First-principles data

WMo3S8 in Imm2, No. 44 by r²SCAN+rVV10 (remark: doubtful: it includes the strain energy of another functional's geometry) => formation enthalpy -1.03 eV atom⁻¹
SnVS2Se2, nanosheet by PBEsol => WF 5.55 eV
Zn2GaAl3O8 in Cm, No. 8 by PBE+D4 => calculated smallest direct gap 2.477 eV
ScAlN2 in P3m1, No. 156, +1.2% uniaxial strain along [11-20] by PBE => total (electronic + ionic) dielectric constant 12.0
GeSc2SeTe3 in Imm2, No. 44 by AM05 => formation enthalpy -0.91 eV atom⁻¹
CoMo in R-3m, No. 166 by PBEsol (remark: not the ground state) => calculated band gap 0.00 eV
FeCoMnNi in P4mm, No. 99 by PBE => DOS near EF (about ±0.2 eV) 0.864 states/eV per atom, spin polarization around the Fermi energy -65.02 %, highest spin moment of any atom 3.254 μ_B
SnPt3Se8, nanosheet by HSE06 => EA 4.37 eV
LaPd2Sb2 in P4/nmm, No. 129 by r²SCAN => cell volume per atom 23.0 Å³/atom
MgCo2O4 in Pmmn by MACE-MPA-0 (machine-learned potential) => Hill shear modulus 67.19 GPa, E_Hill 176.1 GPa, Poisson's ratio (Voigt–Reuss–Hill average) 0.310, longitudinal acoustic velocity (polycrystalline average) 7.075 km s⁻¹, polycrystalline shear wave velocity 3.713 km s⁻¹, Debye temperature derived from elastic moduli 573.2 K
SnSSe, nanosheet, -1.6% biaxial strain in its plane by r²SCAN+rVV10 (remark: doubtful: the differences between the cells may be largely numerical noise or rounding) => average electron effective mass 0.33 m0
CsCl-type MnPd by revPBE (remark: not the ground state) => calculated band gap 0.00 eV [measured: MnPd (P4/mmm): band gap 0 eV (metallic, no gap)]